crystal; space group; system; method; remark; displacement d_max of the most displaced host atom [angstrom]
La2AlGe2; P4/mbm, no. 127; H_i^0 center, 30-atom cell; DFT (r2SCAN); -; 0.166
La8SnSb3Te4; R-3m, no. 166; B_i^0 center, 32-atom cell; DFT (r2SCAN); -; 0.321
Ti2Ta2GeSi; P4mm, no. 99; Kr_i^0 center, 24-atom cell; DFT (r2SCAN); -; 2.271
In5N2PAs2; Cm, no. 8; Cu_i^0 center, 30-atom cell; DFT (PBEsol); -; 0.759
TiSn3S4Te4; Cm; neutral S vacancy (site 3 of 3), 24-atom cell; DFT (r2SCAN); doubtful: the cell, or its vacuum, may be too small for this result; 0.570
VIr7; Fm-3m; neutral O interstitial, 32-atom cell; DFT (r2SCAN); -; 0.278
MgRu2Sn2; P4/mbm, no. 127; Sn_i^0 center, 30-atom cell; DFT (r2SCAN); -; 2.327
Mg2AgF5; Cmcm, no. 63; O_i^0 center, 48-atom cell; DFT (r2SCAN); -; 0.454
MgHg2STe2; Cm, no. 8; Hg_Mg^0 center, 36-atom cell; hybrid DFT (HSE06); -; 0.072
LaAg2Al3; P6/mmm, no. 191; Al_i^0 center, 36-atom cell; DFT (r2SCAN); -; 3.555
AuCuIn2Sn4; P3m1, no. 156; In_Cu^0 center, 32-atom cell; DFT (PBEsol); doubtful: the cell, or its vacuum, may be too small for this result; 0.991
CaAuAl; Pnma, no. 62; Au_i^0 center, 24-atom cell; DFT (r2SCAN); -; 0.732